DFT results

compound	space group	theory	remark	minimum optical phonon frequency ω_min at the Γ point (imaginary modes negative) [cm-1]
Cr1 Hf2 Mn1 Zr2	Cmcm	PET-OMat-S (machine-learned potential)	-	-84.06
Au4 Bi4 Sr1	I4/m	PET-OMat-S (machine-learned potential)	-	27.37
Hf1 O6 Pb2 Ti1	Fm-3m	PBEsol	-	-131.8
Cs2HfO3	P21/c	r2SCAN	-	16.38
Fe6 Ga1 Ge2	P-62m	r2SCAN	doubtful: it relaxed to a cell whose proportions differ from the given one's by over 8%	-89.53
Hf1 Pd6 Zn1	P4/mmm	PET-OMat-S (machine-learned potential)	-	52.72
LuIrAl	P-62m	HSE06	-	73.71
Al1 Mn1 Nb1 Ni1	F-43m	PBEsol	-	218.3